Computed values

Within DFT (LDA), CdCl2 in Ibam is found to have an electron band mass of 0.48 mₑ.

Al2TaPO8 in P2 was studied in r2SCAN+rVV10 (remark: doubtful), where its electron band mass equals 2.14 mₑ.

Within optB88-vdW, Mg₅Zn₂O₇ in R3̄m, #166 is found to have an electron band mass of 0.33 mₑ.

Within rev-vdW-DF2, Ge₂SSe in Pmn2₁, #31 (under biaxial strain of -1.5% in the (010) plane, other dimensions fixed) is found to have an electron band mass of 0.27 mₑ.

NaO₃Cl in P2₁/m, #11 was studied in DFT-PBEsol, where its electron band mass equals 2.41 mₑ.

Sc₂InAlO₆ in R3, #146 was studied in DFT (LDA), where its electron band mass equals 0.46 mₑ.

Within PW91, MgSc₆HfO₁₂ in C2, #5 (under biaxial strain of -1.5% in the (001) plane) is found to have an electron band mass of 0.80 mₑ.

CdPbSSe in R3m, #160 (under biaxial strain of +1.5% in the (112̄0) plane, other dimensions fixed) was studied in DFT-PBEsol, where its electron band mass equals 0.21 mₑ.